First-principles data

Q: What does r²SCAN's bands fitted to HSE06's (with spin-orbit coupling) give for LiSiS2 [No. 10]?
A: The band gap of the bands used, in HSE06 with spin-orbit coupling is 2.95 eV.

Task: estimate the DFT (r2SCAN) result for a (01-12)-oriented Fe6ZrGe4 surface [No. 166].
Answer: surface energy 1.4 J/m2

Task: estimate the DFT (r2SCAN) result for Tl3MnO6 [R-3].
Answer: volume 14 Å³/atom

Q: What does DFT (r2SCAN) give for Be2Ge2Sb3P [No. 5]?
A: The formation energy is -0.1 eV/atom.